We ran AM05 on nitrogen substituting for boron in Pt3B2 (space group R-3c, rhombohedral) (substituted fraction x = 1/16) and found that its DOS within ~0.4 eV of EF is 0.226 states/eV per atom. When rubidium substituting for barium (10-fold site) in Ba3AlO5 (space group I4/mcm, tetragonal) (substituted fraction x = 1/24) is calculated with GAM, the DOS within ~0.4 eV of EF is 0.914 states/eV per atom. When TaW3S8 (space group Imm2) is calculated with LDA, the DOS within ~0.4 eV of EF is 0.246 states/eV per atom. When the neutral zinc vacancy in Sc2Zn3Al (space group P6_3/mmc, hexagonal) (36 atoms per supercell) is calculated with LDA, the DOS within ~0.4 eV of EF is 0.832 states/eV per atom. We ran vdW-DF-C09 on lead substituting for platinum in Pt2Si (space group I4/mmm, tetragonal) (substituted fraction x = 1/16) and found that its DOS within ~0.4 eV of EF is 0.367 states/eV per atom. We ran GGA-PBEsol on the neutral boron vacancy (site 1 of 5) in InB5N4As2 (space group Cm, monoclinic) (36 atoms per supercell) and found that its DOS within ~0.4 eV of EF is 0.077 states/eV per atom. We ran HSE06 on sulfur substituting for fluorine in PdNF (space group P-1, triclinic) (substituted fraction x = 1/12) and found that its DOS within ~0.4 eV of EF is 0.115 states/eV per atom. When a neutral N vacancy (site 6 of 6) in HfZr4TiN6 (space group P3m1) (36-atom cell) is calculated with r²SCAN, the DOS within ~0.4 eV of EF is 0.347 states/eV per atom. When the neutral barium vacancy in Ba2SrPd9 (space group C2/m, monoclinic) (36 atoms per supercell) is calculated with r²SCAN (remark: doubtful: the average over energy may be far from the value at the Fermi level itself, and can even change the other way), the DOS within ~0.4 eV of EF is 0.715 states/eV per atom. When TiNi2ZnAl4 (space group C2/m) is calculated with HSE06, the DOS within ~0.4 eV of EF is 0.312 states/eV per atom. We ran GGA-PBEsol on tantalum substituting for zirconium in ZrPd5As (space group P4/mmm, tetragonal) (substituted fraction x = 1/4) and found that its DOS within ~0.4 eV of EF is 0.436 states/eV per atom. We ran r²SCAN on Ti5Ru3CoCu3 (space group P4mm, tetragonal) and found that its DOS within ~0.4 eV of EF is 0.831 states/eV per atom, its spin polarization near the Fermi level is -10.97 % and its largest local spin magnetic moment μ_spin is 1.462 Bohr magnetons. When the neutral lanthanum vacancy (site 2 of 2) in LaGe3 (space group R-3m, rhombohedral) (48 atoms per supercell) is calculated with GGA-PBEsol, the DOS within ~0.4 eV of EF is 0.461 states/eV per atom. When a neutral C vacancy (site 2 of 3) in Ge4Si5C3 (space group P3m1) (36-atom cell) is calculated with r²SCAN, the DOS within ~0.4 eV of EF is 0.227 states/eV per atom. When Sn6Te4Se (space group C2) is calculated with MS0, the DOS within ~0.4 eV of EF is 0.384 states/eV per atom. We ran r2SCAN+rVV10 on a neutral Mo-on-Zr antisite in ZrMoSeTe3 (space group P3m1) (24-atom cell) and found that its DOS within ~0.4 eV of EF is 0.403 states/eV per atom. When Fe substituting for Co in Hf2CoGe2 (space group Cmmm) (1 in 6) is calculated with r²SCAN, the DOS within ~0.4 eV of EF is 0.342 states/eV per atom, the spin polarization near the Fermi level is -5.02 %, the cell spin magnetic moment is 10.25 Bohr magnetons and the largest local spin magnetic moment μ_spin is 2.344 Bohr magnetons. We ran r²SCAN on lutetium substituting for titanium (15-fold site) in Ti5Ge3 (space group P6_3/mcm, hexagonal) (substituted fraction x = 1/20) and found that its DOS within ~0.4 eV of EF is 0.662 states/eV per atom. We ran LDA on TiNbO4 (space group I4_1md, tetragonal) and found that its DOS within ~0.4 eV of EF is 0.572 states/eV per atom. When tin substituting for zinc (6-fold site) in Y2AuZn5 (space group P2_1/m, monoclinic) (substituted fraction x = 1/20) is calculated with HSE06, the DOS within ~0.4 eV of EF is 0.442 states/eV per atom. When Hf substituting for Sc in Sc2IrAl (space group Fm-3m) (1 in 16) is calculated with r²SCAN, the DOS within ~0.4 eV of EF is 0.363 states/eV per atom. We ran mBEEF on silver substituting for platinum in Sc4Pt2PdCu (space group R-3m, rhombohedral) (substituted fraction x = 1/8) and found that its DOS within ~0.4 eV of EF is 0.591 states/eV per atom. When the neutral niobium vacancy (site 1 of 2) in PtTiNb2S8 (space group P3m1, trigonal) (36 atoms per supercell) is calculated with r2SCAN+D3(BJ)-ATM+SOC, the DOS within ~0.4 eV of EF is 0.387 states/eV per atom. We ran r²SCAN on a neutral Co-on-Cu antisite in Co7Cu (space group Fm-3m) (32-atom cell) and found that its DOS within ~0.4 eV of EF is 0.828 states/eV per atom, its spin polarization near the Fermi level is -68.94 %, its cell spin magnetic moment is 53.24 Bohr magnetons and its largest local spin magnetic moment μ_spin is 1.932 Bohr magnetons. When MgCd2Ga (space group Cmcm, orthorhombic) is calculated with GGA-PBEsol, the DOS within ~0.4 eV of EF is 0.325 states/eV per atom. When neutral antisite chromium on the iridium sublattice (site 1 of 2) in TiCrIr6 (space group P-6m2, hexagonal) (24 atoms per supercell) is calculated with GGA-PBEsol, the DOS within ~0.4 eV of EF is 0.695 states/eV per atom, the spin polarization near the Fermi level is -3.93 %, the cell spin magnetic moment is 1.739 Bohr magnetons and the largest local spin magnetic moment μ_spin is 1.747 Bohr magnetons. When the neutral selenium vacancy (next to 3 Ge) in ScGeSbSe4 (space group R3m, rhombohedral) (28 atoms per supercell) is calculated with LDA, the DOS within ~0.4 eV of EF is 0.369 states/eV per atom. We ran HSE06 on Zr4C2SbS (space group P-6m2, hexagonal) and found that its DOS within ~0.4 eV of EF is 0.315 states/eV per atom. When Li substituting for Nb in 1T-NbS2 (space group P-3m1) (1 in 9) is calculated with optB88-vdW, the DOS within ~0.4 eV of EF is 0.407 states/eV per atom. We ran r2SCAN+SOC on the neutral niobium vacancy in Nb2VW (space group P4/mmm, tetragonal) (32 atoms per supercell) (remark: not the ground state; doubtful) and found that its DOS within ~0.4 eV of EF is 1.189 states/eV per atom. We ran rMS-RPBEl on the neutral arsenic self-interstitial in Ti4As3 (space group I-43d, cubic) (28 atoms per supercell) and found that its DOS within ~0.4 eV of EF is 0.705 states/eV per atom. When neutral antisite silver on the palladium sublattice (site 4 of 4) in Pt2Pd9Ag (space group P4/mmm, tetragonal) (24 atoms per supercell) is calculated with r²SCAN, the DOS within ~0.4 eV of EF is 1.369 states/eV per atom.